## gaseous WPhCl5⁺, doublet, cation of: pentachloro(phenyl)tungsten
ωB97X-D3(BJ) results
widest Cl–W–Cl angle: 174 deg